Crystal & Space group & Case & Theory & Remark & Result \\
\hline
wurtzite aluminum nitride & P6$_3$mc, hexagonal & B–Y defect pair (B$_\text{Al}$–Y$_\text{Al}$), charge -1, spin 1/2, about Cs symmetry, nucleus: N with 4 Al at 1.85 to 1.89 Å, 2.98 Å from the atom with the most spin & r2SCAN on HSE06 geometries & in a test radical the isotropic part was over 25% off the all-electron value & ¹⁴N isotropic hyperfine coupling constant 22.2 MHz; ¹⁴N anisotropic hyperfine constant b (A∥ = a + 2b) 1.99 MHz \\
wurtzite gallium(III) nitride & - & Ag replacing Ga (Ag$_\text{Ga}$), charge +1, spin 3/2, about C3v symmetry, nucleus: N with 4 Ga at 1.93 to 1.96 Å, 4.93 Å from the atom with the most spin, mean of 6 alike & PBEsol on HSE06 geometries & - & ¹⁴N isotropic hyperfine coupling constant 0.81 MHz; ¹⁴N anisotropic hyperfine constant b (A∥ = a + 2b) 0.70 MHz; C$_Q$(¹⁴N) 0.17 MHz; Voronoi spin population of the atom 0.041 electrons \\